crystal; symmetry; functional; result
tetragonal Sc3MgZn4; I4/mmm, #139; DFT-r2SCAN; "a-axis plasma energy 3.4 eV; Drude plasma energy ħω_p in the c direction 3.6 eV"
tetragonal ordered Mg0.75Zn0.25Pd; I4/mmm, #139; DFT-r2SCAN; "plasma frequency 6.8 eV; rms Fermi velocity 1.09 ×10⁶ m/s; sum of the spin-up and spin-down DOS at the Fermi energy 0.22 per eV per atom; dimensionless electron–phonon coupling (EPC) strength λ 0.15; electron–phonon transport coupling constant λtr 0.16; phonon energy at which the cumulative transport electron-phonon coupling reaches half its total 13 meV"
cubic LiRhIn2; Fm-3m, #225; DFT-r2SCAN; "plasma frequency 7.1 eV; rms Fermi velocity 0.97 ×10⁶ m/s; sum of the spin-up and spin-down DOS at the Fermi energy 0.35 per eV per atom; dimensionless electron–phonon coupling (EPC) strength λ 0.37; electron–phonon transport coupling constant λtr 0.39; phonon energy at which the cumulative transport electron-phonon coupling reaches half its total 11 meV"
hexagonal Co3SnGe2; P6/mmm, #191; DFT-r2SCAN; "a-axis plasma energy 2.5 eV; Drude plasma energy ħω_p in the c direction 8.0 eV"
orthorhombic ZrAs2; Pnma, #62; DFT-r2SCAN; "plasma frequency 1.8 eV; rms Fermi velocity 0.45 ×10⁶ m/s; sum of the spin-up and spin-down DOS at the Fermi energy 0.12 per eV per atom; dimensionless electron–phonon coupling (EPC) strength λ 0.15; electron–phonon transport coupling constant λtr 0.15; phonon energy at which the cumulative transport electron-phonon coupling reaches half its total 21 meV"
Dy2Pd2In; P4/mbm; DFT-r2SCAN; "plasma frequency 3.8 eV; rms Fermi velocity 0.50 ×10⁶ m/s; sum of the spin-up and spin-down DOS at the Fermi energy 0.47 per eV per atom; dimensionless electron–phonon coupling (EPC) strength λ 0.39; electron–phonon transport coupling constant λtr 0.42; phonon energy at which the cumulative transport electron-phonon coupling reaches half its total 9.8 meV"
orthorhombic Sr2PdPt2; Immm, #71; PBEsol + SOC; "a-axis plasma energy 3.8 eV; ħω_p,b 3.1 eV; Drude plasma energy ħω_p in the c direction 2.4 eV"
Hf2SnC MAX phase; -; PBEsol + SOC; "plasma frequency 4.9 eV; rms Fermi velocity 0.64 ×10⁶ m/s; Allen–Dynes logarithmically averaged phonon energy 18 meV; coupling-weighted RMS phonon energy 30 meV; Eliashberg function moment 2∫ω α²F(ω) dω 300 meV²; energy below which phonons contribute 50% of the EPC constant λ 17 meV"
hexagonal Li4Ba; P63/mmc, #194; DFT-r2SCAN; "plasma frequency 2.7 eV; rms Fermi velocity 0.38 ×10⁶ m/s; sum of the spin-up and spin-down DOS at the Fermi energy 0.59 per eV per atom; dimensionless electron–phonon coupling (EPC) strength λ 0.31; electron–phonon transport coupling constant λtr 0.32; phonon energy at which the cumulative transport electron-phonon coupling reaches half its total 17 meV"
orthorhombic ZrMoSi; Pnma, #62; DFT-r2SCAN; "plasma frequency 3.0 eV; rms Fermi velocity 0.36 ×10⁶ m/s; sum of the spin-up and spin-down DOS at the Fermi energy 0.44 per eV per atom; dimensionless electron–phonon coupling (EPC) strength λ 0.36; electron–phonon transport coupling constant λtr 0.35; phonon energy at which the cumulative transport electron-phonon coupling reaches half its total 23 meV"
Nb2SnC MAX phase; -; DFT-r2SCAN; "plasma frequency 5.5 eV; rms Fermi velocity 0.68 ×10⁶ m/s; sum of the spin-up and spin-down DOS at the Fermi energy 0.40 per eV per atom; dimensionless electron–phonon coupling (EPC) strength λ 0.47; electron–phonon transport coupling constant λtr 0.50; phonon energy at which the cumulative transport electron-phonon coupling reaches half its total 21 meV"
MgAg2Cd; Fm-3m; DFT-r2SCAN; "plasma frequency 8.7 eV; rms Fermi velocity 1.44 ×10⁶ m/s; sum of the spin-up and spin-down DOS at the Fermi energy 0.26 per eV per atom; dimensionless electron–phonon coupling (EPC) strength λ 0.29; electron–phonon transport coupling constant λtr 0.30; phonon energy at which the cumulative transport electron-phonon coupling reaches half its total 8.3 meV"
tetragonal Sr2Cu3AlGe4; P-4m2, #115; DFT-r2SCAN; "plasma frequency 4.5 eV; rms Fermi velocity 0.72 ×10⁶ m/s; Allen–Dynes logarithmically averaged phonon energy 14 meV; coupling-weighted RMS phonon energy 17 meV; Eliashberg function moment 2∫ω α²F(ω) dω 98 meV²; energy below which phonons contribute 50% of the EPC constant λ 14 meV"
LuFe2B2; I4/mmm; DFT-PBEsol; "plasma frequency of the majority-spin carriers 3.9 eV; Fermi-level DOS of majority-spin electrons 0.28 per eV per atom; λ (majority spin) 0.66; electron–phonon transport coupling constant λtr for majority-spin carriers 0.62; plasma frequency of the minority-spin carriers 2.2 eV; minority-spin density of states at the Fermi level 0.32 per eV per atom"
tetragonal ordered Ta2W0.5Mo0.5; P4/mmm, #123; PBEsol + SOC; "a-axis plasma energy 7.3 eV; Drude plasma energy ħω_p in the c direction 5.2 eV"
orthorhombic Pd5Al; Pnma, #62; DFT-PBEsol; "a-axis plasma energy 4.2 eV; ħω_p,b 4.6 eV; Drude plasma energy ħω_p in the c direction 4.6 eV"
rhombohedral YPdAl4Ge2; R-3m, #166; DFT-r2SCAN; "a-axis plasma energy 4.2 eV; Drude plasma energy ħω_p in the c direction 2.5 eV"
tetragonal SrPt3P; P4/nmm, #129; DFT-r2SCAN; "plasma frequency 3.7 eV; rms Fermi velocity 0.47 ×10⁶ m/s; sum of the spin-up and spin-down DOS at the Fermi energy 0.43 per eV per atom; dimensionless electron–phonon coupling (EPC) strength λ 4.08; electron–phonon transport coupling constant λtr 2.95; phonon energy at which the cumulative transport electron-phonon coupling reaches half its total 2.9 meV"
cubic Na3AuIn2; Fd-3m, #227; DFT-r2SCAN; "plasma frequency 2.7 eV; rms Fermi velocity 0.39 ×10⁶ m/s; sum of the spin-up and spin-down DOS at the Fermi energy 0.46 per eV per atom; dimensionless electron–phonon coupling (EPC) strength λ 0.50; electron–phonon transport coupling constant λtr 0.49; phonon energy at which the cumulative transport electron-phonon coupling reaches half its total 9.2 meV"
hexagonal Mg3Ir; P63cm, #185; PBEsol + SOC; "plasma frequency 4.1 eV; rms Fermi velocity 0.56 ×10⁶ m/s; sum of the spin-up and spin-down DOS at the Fermi energy 0.37 per eV per atom; dimensionless electron–phonon coupling (EPC) strength λ 0.22; electron–phonon transport coupling constant λtr 0.22; phonon energy at which the cumulative transport electron-phonon coupling reaches half its total 12 meV"
orthorhombic TiGeSi; Cmcm, #63; DFT-r2SCAN; "a-axis plasma energy 3.3 eV; ħω_p,b 2.0 eV; Drude plasma energy ħω_p in the c direction 3.6 eV"
cubic HfB12; Fm-3m, #225; PBEsol + SOC; "plasma frequency 6.6 eV; rms Fermi velocity 1.15 ×10⁶ m/s; sum of the spin-up and spin-down DOS at the Fermi energy 0.10 per eV per atom; dimensionless electron–phonon coupling (EPC) strength λ 0.69; electron–phonon transport coupling constant λtr 0.83; phonon energy at which the cumulative transport electron-phonon coupling reaches half its total 9.6 meV"
tetragonal LaMg8Zn4; I4/mmm, #139; DFT-r2SCAN; "plasma frequency 4.5 eV; rms Fermi velocity 0.75 ×10⁶ m/s; Allen–Dynes logarithmically averaged phonon energy 14 meV; coupling-weighted RMS phonon energy 19 meV; Eliashberg function moment 2∫ω α²F(ω) dω 88 meV²; energy below which phonons contribute 50% of the EPC constant λ 13 meV"
tetragonal Ta4Nb4Ru; I4/mmm, #139; PBEsol + SOC; "a-axis plasma energy 4.8 eV; Drude plasma energy ħω_p in the c direction 6.9 eV"
orthorhombic Ca2MgPt2; Immm, #71; PBEsol + SOC; "plasma frequency 4.5 eV; rms Fermi velocity 0.61 ×10⁶ m/s; sum of the spin-up and spin-down DOS at the Fermi energy 0.46 per eV per atom; dimensionless electron–phonon coupling (EPC) strength λ 0.22; electron–phonon transport coupling constant λtr 0.21; phonon energy at which the cumulative transport electron-phonon coupling reaches half its total 12 meV"
hexagonal BaPd3Zn2; P6/mmm, #191; DFT-r2SCAN; "plasma frequency 4.9 eV; rms Fermi velocity 0.78 ×10⁶ m/s; sum of the spin-up and spin-down DOS at the Fermi energy 0.29 per eV per atom; dimensionless electron–phonon coupling (EPC) strength λ 0.22; electron–phonon transport coupling constant λtr 0.21; phonon energy at which the cumulative transport electron-phonon coupling reaches half its total 11 meV"
rhombohedral TiMo4; R-3m, #166; DFT-r2SCAN; "plasma frequency 5.7 eV; rms Fermi velocity 0.66 ×10⁶ m/s; sum of the spin-up and spin-down DOS at the Fermi energy 0.45 per eV per atom; dimensionless electron–phonon coupling (EPC) strength λ 0.23; electron–phonon transport coupling constant λtr 0.23; phonon energy at which the cumulative transport electron-phonon coupling reaches half its total 25 meV"
tetragonal La2IrIn8; P4/mmm, #123; PBEsol + SOC; "plasma frequency 4.3 eV; rms Fermi velocity 0.64 ×10⁶ m/s; Allen–Dynes logarithmically averaged phonon energy 10 meV; coupling-weighted RMS phonon energy 12 meV; Eliashberg function moment 2∫ω α²F(ω) dω 52 meV²; energy below which phonons contribute 50% of the EPC constant λ 10 meV"
Pd3Se2; R32; DFT-r2SCAN; "plasma frequency 3.4 eV; rms Fermi velocity 0.48 ×10⁶ m/s; sum of the spin-up and spin-down DOS at the Fermi energy 0.37 per eV per atom; dimensionless electron–phonon coupling (EPC) strength λ 0.25; electron–phonon transport coupling constant λtr 0.26; phonon energy at which the cumulative transport electron-phonon coupling reaches half its total 15 meV"
rhombohedral Nb2W3Mo2; R-3m, #166; PBEsol + SOC; "plasma frequency 6.6 eV; rms Fermi velocity 0.77 ×10⁶ m/s; Allen–Dynes logarithmically averaged phonon energy 21 meV; coupling-weighted RMS phonon energy 23 meV; Eliashberg function moment 2∫ω α²F(ω) dω 120 meV²; energy below which phonons contribute 50% of the EPC constant λ 22 meV"
tetragonal TaMoN; P4/nmm, #129; DFT-r2SCAN; "plasma frequency 5.5 eV; rms Fermi velocity 0.79 ×10⁶ m/s; Allen–Dynes logarithmically averaged phonon energy 22 meV; coupling-weighted RMS phonon energy 31 meV; Eliashberg function moment 2∫ω α²F(ω) dω 380 meV²; energy below which phonons contribute 50% of the EPC constant λ 20 meV"
orthorhombic Ca3Al2Ge2; Immm, #71; DFT-r2SCAN; "plasma frequency 2.6 eV; rms Fermi velocity 0.52 ×10⁶ m/s; sum of the spin-up and spin-down DOS at the Fermi energy 0.24 per eV per atom; dimensionless electron–phonon coupling (EPC) strength λ 0.28; electron–phonon transport coupling constant λtr 0.30; phonon energy at which the cumulative transport electron-phonon coupling reaches half its total 17 meV"